Calculations on Ni3Si2 (space group P-3m1) with r²SCAN yield a volume of 11.8 Å³ per atom.